LDA predicts that HfO2, tetragonal, S.G. P42/nmc, cation sites 6.25% Lu and 6.25% Ta (σ = 0, single SQS configuration, Hf28Lu2Ta2O64) (remark: not checked against measurements) has a mean optical dielectric constant of 5.24.
r2SCAN+rVV10 gives the reaction Cu* + Cl* + Hacac(g) → Cu(acac)* + HCl(g) at a top Cu atom (originally bonded to 4 Cl) on CuCl2(001) (1.67 nm² cell) (remark: not checked against measurements; a lower magnetic state may exist) a reaction energy for uptake of the ligand of 1.13 eV.
B3LYP-D4/C-PCM with 12 explicit outer waters predicts that [Ru(NH3)5(H2O)]2+ in water (octahedral, S = 0) has an average Ru–N distance for coordinated ammonia of 2.143 angstrom, an average Ru–O_w bond distance of 2.211 angstrom, a number of solute–outer water hydrogen bonds with the solute as donor of 9 and a number of H-bonds accepted from outer-shell waters of 1.
PBE0-D3(BJ)//ωB97X-D3(BJ) gives the gas-phase dissociative ionization e⁻ + PtMe3(OH) → PtMe3 + OH⁺ + 2 e⁻ (remark: not checked against measurements) a thermodynamic threshold energy at 0 K of 15.94 eV.
r2SCAN+rVV10//rev-vdW-DF2 predicts that the reaction Ru(cymene)(chd)* → Ru(cyclo[C(CH(CH3)2)CHCHC(CH2)CHCH])(chd)* + H* on Ru(0001) precovered with 5.7 NH per nm² (1.59 nm² cell, chd: 1,3-cyclohexadiene, cymene: p-cymene) (remark: the same calculation in rev-vdW-DF2 missed its lab check on clean surfaces' barriers; any barrier to entering the layer is left out) has an E_a,app (from the gas-phase reactant) of -0.87 eV.
LC-ωPBE-D3(BJ)/SMD//B3LYP-D4 gives the breaking of the Si–H bond in SiHF2-H by aqueous HF2⁻ (microsolvated by 3 extra waters, 1 mol/L etchant, associative route) (remark: this method missed its lab check) a ΔG‡(25 °C, largest rise from reactants or any earlier minimum) of 42.5 kJ/mol and a decadic logarithm of the Eyring–Polanyi rate per bond in s⁻¹ at 25 °C with etchant at 1 mol dm⁻³ of 5.3.
r2SCAN gives the germanium-carbon pair (GeIn–CO) in bixbyite In2O3 (charge +3, on the In site with 6 O at 2.13 to 2.23 Å, atom: Ge with 2 O at 1.89 to 1.91 Å and 1 C at 1.96 Å, part of the defect) a net Bader charge on Ge in the ground state of 1.22 e.
harmonic transition-state theory on rev-vdW-DF2 predicts that the loss of one N atom from adsorbed MoN(CO) to the Mo(110) surface, leaving Mo(CO)* and N* (remark: this method missed its lab check on barriers) has a log10(k_f/s⁻¹) at 200 °C of 6.5, a log10(k_f/s⁻¹) at 300 °C of 7.6, a log10(k_f/s⁻¹) at 400 °C of 8.4 and a log10 of the reverse rate coefficient in s⁻¹ per surface site at 300 °C, for unit coverages of the reacting species of 11.1.
ωB97M-V//ωB97X-D3(BJ) gives the gas-phase dissociation PH2(OEt)⁺ → PH2⁺ + OEt (remark: not checked against measurements; a structure keeps a stray imaginary mode) a ΔE of dissociation at 0 K of 4.29 eV.
r2SCAN predicts that the Li-In compound LiIn (Fd-3m) (at the r2SCAN equilibrium geometry) (remark: the lattice has imaginary phonons at 295 K in one or more functionals) has a specific Sharvin conductance, (001) plane of 0.156 ×10¹⁵ S/m², a specific Sharvin conductance, (110) plane of 0.156 ×10¹⁵ S/m² and a specific Sharvin conductance, (111) plane of 0.154 ×10¹⁵ S/m².
r2SCAN with half a core hole predicts that an O atom (of a hydroxyl; neighbours In at 2.22 Å (which has 6 O), In at 2.28 Å (5 O), In at 2.30 Å (5 O); H at 1.007 Å; 1.01 Å from the defect) at interstitial H (charge +1; as a hydroxyl; nearest metals In at 2.7 Å, Ga at 2.7 Å, In at 2.7 Å, In at 2.8 Å and In at 2.9 Å) in amorphous oxide with a metal composition of In:Ga:Zn = 4:1:1 (remark: such values missed their lab check; a learned potential made the glass) has a chemical shift of the O K absorption edge onset vs. the same atom with the defect absent of 1.89 eV and a defect-induced shift of the same atom's O K-edge absorption centroid of 1.44 eV.
RPBE + Boltzmann transport with electron-phonon scattering predicts that L12 CuAu3 (remark: the same calculation in r2SCAN missed its lab check on Hall coefficients for a constant mean free path) has an ordinary R_H (295 K, B → 0) of -0.553 ×10⁻¹⁰ m³/C and a Hall mobility limited by electron-phonon scattering at T = 295 K of 11 cm²/Vs.